{"compound": "clean Pt(111) surface", "system": "Si atom (in Cl3Si; bonded to 3 Cl, and to Pt of the surface) of reacted Si2Cl6 (split into Cl3Si (on Pt), Cl2Si (on Pt) and Cl (on Pt)), coverage 0.94 per nm²", "method": "r²SCAN+rVV10", "remark": "other products may be lower", "shortest bond length Si-Cl [Å]": 2.05, "longest bond length Si-Cl [Å]": 2.09, "bond length Si-Pt (to the surface) [Å]": 2.25, "height above the adsorbate-free surface's top heavy atom [Å]": 2.4}